## low-density a-InGaZnO₄ model with ρ = 5.24 g·cm⁻³, Ga atom (bonded to 4 O; 3.58 Å from the defect) at interstitial H (charge +1; as a hydroxyl; nearest metals Ga at 2.5 Å, Zn at 2.7 Å, In at 2.9 Å, Ga at 3.0 Å and In at 3.0 Å)
r2SCAN meta-GGA results
remark: such values missed their lab check; a learned potential made the glass
⁷¹Ga C_Q: 11.8 MHz
quadrupolar asymmetry parameter η_Q: 0.41

## gas-phase formation of MoO₂BrCl and HBr from MoO₂Br₂ and HCl by protonolysis
transition-state theory with Eckart tunneling on PW6B95-D3(BJ)//ωB97X-D3(BJ) results
remark: the same calculation in ωB97M-V missed its lab check on rates
log₁₀ of the rate coefficient in cm³ molecule⁻¹ s⁻¹ at 100 °C in the high-pressure limit: -21.6
log₁₀ of the rate coefficient in cm³ molecule⁻¹ s⁻¹ at 200 °C in the high-pressure limit: -19.8
log₁₀ of the rate coefficient in cm³ molecule⁻¹ s⁻¹ at 300 °C in the high-pressure limit: -18.7
log₁₀ of the rate coefficient in cm³ molecule⁻¹ s⁻¹ at 400 °C in the high-pressure limit: -17.8

## the (001) surface of non-polar orthorhombic (Pbcn) HfO2, with water at a chemical potential of -1.5 eV from a free molecule's energy at 0 K, lowest termination found
r2SCAN+rVV10 results
remark: this method missed its lab check
surface energy: 1.51 J/m²

## the reaction Ni(dmap)* → Ni(CH3N(CH3)CH2C(CH3)O)* + H* on Ni/Si-terminated NiSi(111), dmap: 1-dimethylamino-2-propoxide
RPBE//rev-vdW-DF2 results
remark: the barrier may be too low, as DFT didn't follow the whole path
intrinsic activation energy of the surface step, from the adsorbed reactant: 1.97 eV

## amorphous indium gallium zinc oxide with an atomic ratio of In:Ga:Zn = 4:1:1, O atom (bonded to 3 In at 2.03 to 2.12 Å), non-defective cell, melt-quench realization 4
r2SCAN with semicore states results
remark: such values missed their lab check; a learned potential made the glass
¹⁷O quadrupolar coupling constant C_Q: 4.22 MHz

## noncentrosymmetric orthorhombic Pca2₁ polymorph of Hf₀.₅Zr₀.₅O₂, (111) film, -3% biaxial strain, Hf₁₆Zr₁₆O₆₄ SQS cell, homogeneous polarization switching via the tetragonal phase
r2SCAN+rVV10 results
remark: the tetragonal structure is distorted
saddle-point volume per cation site: 33.08 Å^3
calculated E_gap (at the transition state): 4.77 eV

## H-loss channel forming RuH(CO)⁻ in DEA to gaseous RuH₂(CO)
CCSD(T)//ωB97X-D3(BJ) results
remark: not checked against measurements; a ground state's spin is unsure
thermochemical threshold E_th(0 K): 1.85 eV

## MoBr₂ (molybdenum bromide) (Cmce)
optB88-vdW//rev-vdW-DF2 results
remark: not checked against measurements
harmonic formation enthalpy at 298 K relative to solid Mo and gaseous Br₂ at 1 bar: -0.914 eV per atom

## the Σ3 (55-1)/(117)[1-10] asymmetric tilt grain boundary in CsCl-type NiAl
GGA-PBEsol results
remark: not checked against measurements; a lower structure may exist
GB energy: 0.682 J/m^2

## amorphous indium gallium zinc oxide with an atomic ratio of In:Ga:Zn = 1:3:2, O atom (of a hydroxyl; neighbours Ga at 1.91 Å (which has 4 O), Ga at 1.95 Å (4 O); H at 0.993 Å; 0.99 Å from the defect) at interstitial H (charge +1; as a hydroxyl; nearest metals Ga at 2.4 Å, Ga at 2.5 Å, Ga at 2.5 Å, Ga at 2.7 Å and In at 3.2 Å), broadening of 1 eV, energy axis shifted so the ZnO peak matches experiment
r2SCAN with half a core hole results
remark: such values missed their lab check; a learned potential made the glass
O K-edge absorption onset at a cross section of 0.25 Mb: 534.40 eV
intensity-weighted mean energy of the O K-edge absorption (528–548 eV): 540.40 eV
O K-edge NEXAFS peak position (1st of 3): 536.3 eV
O K-edge photoabsorption peak location (no. 2 of 3): 539.1 eV
O K-edge absorption peak energy (3rd of 3 peaks): 541.2 eV

## subsurface B interstitial in Ta(110), 1.6 boron atoms per nm², in the most stable of the sites lying 2.15 to 4.3 Å under the surface
RPBE on rescaled rev-vdW-DF2 geometries results
remark: the same calculation in rev-vdW-DF2 missed its lab check on pure metals
ΔE_abs for BH₃(g) → B(abs) + 3/2 H₂(g) (negative if exothermic): -0.82 eV
energy with respect to surface-adsorbed B: 0.16 eV

## HN(CH₃)₂ adsorbate on Rh(111)
optB88-vdW//rev-vdW-DF2 results
remark: the same calculation in rev-vdW-DF2 missed its lab check on binding energies
harmonic free energy of adsorption at 10 Pa and 200 °C: -0.14 eV
harmonic free energy of adsorption at 10 Pa and 300 °C: 0.11 eV
harmonic free energy of adsorption at 10 Pa and 400 °C: 0.37 eV

## few-layer MoSe₂ (N = 4, stacking order AbA BcB CbC BaB), anion positions in capital letters, lowest atomic plane first
optB86b-vdW results
remark: not checked against measurements
valence band edge referenced to the upper vacuum level: -5.258 eV
conduction band edge E_c relative to the vacuum level on the upper side: -4.298 eV

## the reaction SiHBr* → SiBr* + H* on Si-terminated C49-TiSi2(021) (axes a < c < b)
harmonic transition-state theory on optB88-vdW//rev-vdW-DF2 results
remark: the same calculation in rev-vdW-DF2 missed its lab check on barriers
base-10 logarithm of the forward reaction rate constant in s⁻¹ at 200 °C: 10.0
base-10 logarithm of the forward reaction rate constant in s⁻¹ at 300 °C: 10.5
base-10 logarithm of the forward reaction rate constant in s⁻¹ at 400 °C: 10.9
log10 of the reverse rate constant in s⁻¹ at 300 °C, per site at unit coverages: 6.9

## Ni-for-S substitution in a freestanding 2H-phase WS₂ monolayer
HSE06 hybrid DFT results
remark: a hybrid suits the metal reservoir poorly; a lower bound, as the guest's own compounds aren't counted; not checked against measurements
formation energy of the neutral defect under W-rich conditions, with μ_Ni referenced to fcc Ni: 2.04 eV
formation energy of the neutral defect under S-rich conditions, with μ_Ni referenced to fcc Ni: 3.41 eV

## gas-phase reaction Ru(dmbd)(CO)3 → Ru(CO)3 + dmbd, dmbd: 2,3-dimethylbutadiene
PBE0-D3(BJ) results
d_min(Ru-C) to the leaving ligand in the reactant: 2.183 Å
longest Ru-C bond length to the leaving ligand in the reactant: 2.199 Å
total Wiberg-Mayer bond index to the leaving ligand: 1.48
q_Bader(LG), reactant (LG = leaving group): -0.27 e
D_e (frozen fragment geometries): 547 kJ mol⁻¹